Calculations on the reaction N-H* + MoOCl4 → N-MoCl4(OH)* on (101) face of α-cristobalite (SiO2) bearing 4.9 NH2 groups per square nanometer (in-plane cell area 1.63 nm², pressure of the gas 10 Pa) with transition-state theory on rev-vdW-DF2//r2SCAN+rVV10 (remark: this method missed its lab check on sticking probabilities; includes a surface proton's move; other bonds change too; the product can fall back, so it assumes a further step that takes 1 s; the saddle may be that of another motion; the slab has a lower form; the surface is metastable, as it has a lower form; with estimated vibrations) yield a log10 of the site-normalized net reaction rate in s⁻¹ at 150 °C, with competing channels neglected of -17.2, a log10 of the site-normalized net reaction rate in s⁻¹ at 250 °C, with competing channels neglected of -16.7, a log10 of the site-normalized net reaction rate in s⁻¹ at 350 °C, with competing channels neglected of -16.4 and a log10 of the site-normalized net reaction rate in s⁻¹ at 450 °C, with competing channels neglected of -16.1.
With transition-state theory on optB88-vdW//r2SCAN+rVV10, we obtain for the reaction Hf(NMe2)4 → C8H23HfN4* + H* (by C-H scission; Hf(NMe2)4 = tetrakis(dimethylamido)hafnium) at a full inhibitor layer of pentanenitrile (bound by BuCN → C5H8N* + ½ H2; 2.5 per nm²) on bare Ru(0001) surface (in-plane cell area 1.57 nm², pressure of the gas 10 Pa) (remark: not checked against measurements; assumes that the H is carried off; with estimated vibrations) a log10 of the site-normalized net reaction rate in s⁻¹ at 150 °C, with competing channels neglected of -1.4, a log10 of the site-normalized net reaction rate in s⁻¹ at 250 °C, with competing channels neglected of -2.4 and a log10 of the site-normalized net reaction rate in s⁻¹ at 350 °C, with competing channels neglected of -3.0.
With transition-state theory on optB88-vdW//r2SCAN+rVV10, we obtain for the reaction Ru(C6H6)* + H2 → Ru(H2)* + C6H6 (with the co-reactant's H-H bond parted) on hydroxylated monoclinic ZrO2(-111), with 4.5 bridging OH per nm², carrying the product of Ru(C6H6)(chd) → Ru(C6H6)* + chd (1.33 nm² cell, gas at 10 Pa) (remark: not checked against measurements; a lower path may exist; the adsorbed product is no minimum) a log10 of the site-normalized net reaction rate in s⁻¹ at 150 °C, with competing channels neglected of -10.7, a log10 of the site-normalized net reaction rate in s⁻¹ at 250 °C, with competing channels neglected of -7.4, a log10 of the site-normalized net reaction rate in s⁻¹ at 350 °C, with competing channels neglected of -5.3 and a log10 of the site-normalized net reaction rate in s⁻¹ at 450 °C, with competing channels neglected of -3.7.
Calculations on the reaction HfCl4 → HfCl3* + Cl* at a full inhibitor layer of 3-hexyne (bound by hexyne → C6H10*; 0.6 per nm²) on Ru(0001) surface covered by disordered RuO2 with 3.8 OH/nm² (Ru native-oxide model) (in-plane cell area 1.57 nm², pressure of the gas 10 Pa) with transition-state theory on rev-vdW-DF2//r2SCAN+rVV10 (remark: not checked against measurements; its electronic state is in doubt; one patch of a glass that a learned potential made; the product can fall back, so it assumes a further step that takes 1 s; with estimated vibrations) yield a log10 of the site-normalized net reaction rate in s⁻¹ at 150 °C, with competing channels neglected of -3.7, a log10 of the site-normalized net reaction rate in s⁻¹ at 250 °C, with competing channels neglected of -3.0 and a log10 of the site-normalized net reaction rate in s⁻¹ at 350 °C, with competing channels neglected of -2.5.
Calculations on the reaction RuCpEt(CO)2 → Ru(C5H5)Et(CO)* + CO* (RuCpEt(CO)2 = dicarbonyl(cyclopentadienyl)(ethyl)ruthenium) on clean TiN (100) facet (in-plane cell area 1.16 nm², pressure of the gas 10 Pa) with transition-state theory on optB88-vdW//r2SCAN+rVV10 (remark: r2SCAN+rVV10 missed its lab check on sticking probabilities; the product can fall back, so it assumes a further step that takes 1 s; with estimated vibrations) yield a log10 of the site-normalized net reaction rate in s⁻¹ at 150 °C, with competing channels neglected of -5.8, a log10 of the site-normalized net reaction rate in s⁻¹ at 250 °C, with competing channels neglected of -5.8, a log10 of the site-normalized net reaction rate in s⁻¹ at 350 °C, with competing channels neglected of -7.5 and a log10 of the site-normalized net reaction rate in s⁻¹ at 450 °C, with competing channels neglected of -8.6.
With transition-state theory on HSE06-D3(BJ)//r2SCAN+rVV10, we obtain for the reaction Ge-H* + AsH3 → Ge-AsH2* + H2 on Ge(100)-(2×1) with two H per dimer, one on each dimer atom (in-plane cell area 1.28 nm², pressure of the gas 10 Pa) (remark: r2SCAN+rVV10 missed its lab check on sticking probabilities; a lower path may exist) a log10 of the site-normalized net reaction rate in s⁻¹ at 150 °C, with competing channels neglected of -17.6, a log10 of the site-normalized net reaction rate in s⁻¹ at 250 °C, with competing channels neglected of -13.9, a log10 of the site-normalized net reaction rate in s⁻¹ at 350 °C, with competing channels neglected of -11.3 and a log10 of the site-normalized net reaction rate in s⁻¹ at 450 °C, with competing channels neglected of -9.4.
Calculations on the reaction O-H* + HfCl4 → O-HfCl3* + HCl on monoclinic HfO2(001) (aminated, bridging NH2: 3.8 nm⁻², bridging OH: 3.8 nm⁻²) (in-plane cell area 1.06 nm², pressure of the gas 10 Pa) with transition-state theory on optB88-vdW//r2SCAN+rVV10 (remark: r2SCAN+rVV10 missed its lab check on sticking probabilities; the slab has a lower form) yield a log10 of the site-normalized net reaction rate in s⁻¹ at 150 °C, with competing channels neglected of 0.8, a log10 of the site-normalized net reaction rate in s⁻¹ at 250 °C, with competing channels neglected of 3.0, a log10 of the site-normalized net reaction rate in s⁻¹ at 350 °C, with competing channels neglected of 4.0 and a log10 of the site-normalized net reaction rate in s⁻¹ at 450 °C, with competing channels neglected of 4.0.
With transition-state theory on r2SCAN+rVV10, we obtain for the reaction HfCl4 → HfCl3* + Cl* at a full inhibitor layer of imidazole (bound by imidazole → C3H3N2* + ½ H2; 6.1 per nm²) on bare W(110) surface (in-plane cell area 1.48 nm², pressure of the gas 10 Pa) (remark: not checked against measurements; the inhibitors move aside, over an unknown barrier; the product can fall back, so it assumes a further step that takes 1 s; with estimated vibrations) a log10 of the site-normalized net reaction rate in s⁻¹ at 150 °C, with competing channels neglected of -19.1, a log10 of the site-normalized net reaction rate in s⁻¹ at 250 °C, with competing channels neglected of -18.1 and a log10 of the site-normalized net reaction rate in s⁻¹ at 350 °C, with competing channels neglected of -17.4.
Calculations on the reaction C4H10O3P* + H2O → BuPO3H2 + OH* at a full inhibitor layer of butylphosphonic acid (bound by BuPO3H2 + H* → PC4H10O3* + H2; 5.1 per nm²) on Si(100)-(2×1) with two H per dimer, one on each dimer atom (in-plane cell area 1.18 nm², pressure of the gas 10 Pa) with transition-state theory on ωB97M-V//r2SCAN+rVV10 (remark: r2SCAN+rVV10 missed its lab check on layers' densities and losses) yield a log10 of the site-normalized net reaction rate in s⁻¹ at 150 °C, with competing channels neglected of -8.6, a log10 of the site-normalized net reaction rate in s⁻¹ at 250 °C, with competing channels neglected of -7.0, a log10 of the site-normalized net reaction rate in s⁻¹ at 350 °C, with competing channels neglected of -5.8 and a log10 of the site-normalized net reaction rate in s⁻¹ at 450 °C, with competing channels neglected of -5.0.
Calculations on the reaction AlHMe2 → AlMe2* + H* (AlHMe2 = hydridodimethylaluminium) at a full inhibitor layer of aniline (bound by aniline → C6H6N* + ½ H2; 5.4 per nm²), less one molecule per cell, on bare Cu(111) surface (in-plane cell area 1.48 nm², pressure of the gas 10 Pa) with transition-state theory on rev-vdW-DF2//r2SCAN+rVV10 (remark: not checked against measurements; assumes that the H is carried off; with estimated vibrations) yield a log10 of the site-normalized net reaction rate in s⁻¹ at 150 °C, with competing channels neglected of 4.5, a log10 of the site-normalized net reaction rate in s⁻¹ at 250 °C, with competing channels neglected of 4.5 and a log10 of the site-normalized net reaction rate in s⁻¹ at 350 °C, with competing channels neglected of 4.4.
Calculations on the reaction [C6H6N]* + Ru(tmm)(CO)3 → [C6H6N]Ru(tmm)(CO)2* + CO (Ru(tmm)(CO)3 = tricarbonyl(trimethylenemethane)ruthenium) at a full inhibitor layer of aniline (bound by aniline → C6H6N* + ½ H2; 3.0 per nm²), less one molecule per cell, on bare Rh(111) surface (in-plane cell area 0.99 nm², pressure of the gas 10 Pa) with transition-state theory on r2SCAN+rVV10 (remark: not checked against measurements; from a constrained structure, not a true saddle; r2SCAN+rVV10's magnetism here may be an artefact; the product can fall back, so it assumes a further step that takes 1 s; with estimated vibrations) yield a log10 of the site-normalized net reaction rate in s⁻¹ at 150 °C, with competing channels neglected of 3.8, a log10 of the site-normalized net reaction rate in s⁻¹ at 250 °C, with competing channels neglected of 1.7 and a log10 of the site-normalized net reaction rate in s⁻¹ at 350 °C, with competing channels neglected of -0.8.
With transition-state theory on r2SCAN+rVV10, we obtain for the reaction AlCl3 → AlCl* + Cl* + Cl* at a full inhibitor layer of aniline (bound by aniline → C6H6N* + ½ H2; 2.6 per nm²), less one molecule per cell, on bare Mo(110) surface (in-plane cell area 1.54 nm², pressure of the gas 10 Pa) (remark: not checked against measurements; the product can fall back, so it assumes a further step that takes 1 s; with estimated vibrations) a log10 of the site-normalized net reaction rate in s⁻¹ at 150 °C, with competing channels neglected of -2.0, a log10 of the site-normalized net reaction rate in s⁻¹ at 250 °C, with competing channels neglected of -1.7 and a log10 of the site-normalized net reaction rate in s⁻¹ at 350 °C, with competing channels neglected of -1.4.
With transition-state theory on HSE06-D3(BJ)//r2SCAN+rVV10, we obtain for the reaction C4H10O3P* + H2O → BuPO3H2 + OH* at a full inhibitor layer of butylphosphonic acid (bound by BuPO3H2 + OH* → PC4H10O3* + H2O; 3.4 per nm²) on amorphous MoO3 with 4.1 OH per nm² (a model of molybdenum's native oxide) (1.46 nm² cell, gas at 10 Pa) (remark: r2SCAN+rVV10 missed its lab check on layers' densities and losses; from a constrained structure, not a true saddle; one patch of a glass that a learned potential made; with estimated vibrations) a log10 of the site-normalized net reaction rate in s⁻¹ at 150 °C, with competing channels neglected of -6.7, a log10 of the site-normalized net reaction rate in s⁻¹ at 250 °C, with competing channels neglected of -4.8, a log10 of the site-normalized net reaction rate in s⁻¹ at 350 °C, with competing channels neglected of -3.5 and a log10 of the site-normalized net reaction rate in s⁻¹ at 450 °C, with competing channels neglected of -2.5.
With transition-state theory on HSE06-D3(BJ)//r2SCAN+rVV10, we obtain for the reaction N-H* + APTES → N-Si(OEt)2(C3H8N)* + EtOH (APTES = (3-aminopropyl)triethoxysilane) on NH2/NH-terminated amorphous Si3N4 (4.3 NH2/nm², 4.3 NH/nm²) (in-plane cell area 1.16 nm², pressure of the gas 10 Pa) (remark: r2SCAN+rVV10 missed its lab check on sticking probabilities; a higher saddle may lie on the way; an unconfirmed saddle; an upper limit; crowded by its periodic images; from a constrained structure, not a true saddle; its edge-sharing tetrahedra may be unusually reactive; one patch of a glass that a learned potential made; the slab has a lower form; with estimated vibrations) a log10 of the site-normalized net reaction rate in s⁻¹ at 150 °C, with competing channels neglected of -5.4, a log10 of the site-normalized net reaction rate in s⁻¹ at 250 °C, with competing channels neglected of -5.1 and a log10 of the site-normalized net reaction rate in s⁻¹ at 350 °C, with competing channels neglected of -5.0.
With transition-state theory on rev-vdW-DF2//r2SCAN+rVV10, we obtain for the reaction HfCl4 → HfCl3* + Cl* at a full inhibitor layer of aniline (bound by aniline → C6H6N* + H*; 2.7 per nm²) on Al2O3 (amorphous, bare surface) (in-plane cell area 1.11 nm², pressure of the gas 10 Pa) (remark: not checked against measurements; one patch of a glass that a learned potential made; other bonds change too; the product can fall back, so it assumes a further step that takes 1 s; with estimated vibrations) a log10 of the site-normalized net reaction rate in s⁻¹ at 150 °C, with competing channels neglected of -15.2, a log10 of the site-normalized net reaction rate in s⁻¹ at 250 °C, with competing channels neglected of -14.9 and a log10 of the site-normalized net reaction rate in s⁻¹ at 350 °C, with competing channels neglected of -14.7.
With transition-state theory on HSE06-D3(BJ)//r2SCAN+rVV10, we obtain for the reaction O-H* + Hf(NEtMe)4 → O-Hf(NEtMe)3* + HNEtMe (Hf(NEtMe)4 = tetrakis(ethylmethylamido)hafnium) on hydroxylated wz-ZnO(0001) slab with a bridging OH surface density of 5.6 nm⁻² (in-plane cell area 1.08 nm², pressure of the gas 10 Pa) (remark: r2SCAN+rVV10 missed its lab check on sticking probabilities; crowded by its periodic images; includes a rearrangement of the surface; other bonds change too; the polar slab has an unscreened field; with estimated vibrations) a log10 of the site-normalized net reaction rate in s⁻¹ at 150 °C, with competing channels neglected of 4.1, a log10 of the site-normalized net reaction rate in s⁻¹ at 250 °C, with competing channels neglected of 4.1, a log10 of the site-normalized net reaction rate in s⁻¹ at 350 °C, with competing channels neglected of 4.0 and a log10 of the site-normalized net reaction rate in s⁻¹ at 450 °C, with competing channels neglected of 4.0.
With transition-state theory on optB88-vdW//r2SCAN+rVV10, we obtain for the reaction Mo(PhEt)2 → Mo(PhEt)* + PhEt (Mo(PhEt)2 = bis(ethylbenzene)molybdenum) on amorphous Si2N2O substrate exposing 1.7 NH2, 3.4 OH and 3.4 NH sites per square nanometer (in-plane cell area 1.18 nm², pressure of the gas 10 Pa) (remark: r2SCAN+rVV10 missed its lab check on sticking probabilities; a lower path may exist; a spin crossing wasn't calculated; a structure isn't fully relaxed; crowded by its periodic images; its edge-sharing tetrahedra may be unusually reactive; its electronic state is in doubt; one patch of a glass that a learned potential made; the adsorbed product is no minimum; the products lie above the transition state; the saddle may be that of another motion; the slab has a lower form; with estimated vibrations) a log10 of the site-normalized net reaction rate in s⁻¹ at 150 °C, with competing channels neglected of -22.3, a log10 of the site-normalized net reaction rate in s⁻¹ at 250 °C, with competing channels neglected of -18.4, a log10 of the site-normalized net reaction rate in s⁻¹ at 350 °C, with competing channels neglected of -15.8 and a log10 of the site-normalized net reaction rate in s⁻¹ at 450 °C, with competing channels neglected of -13.8.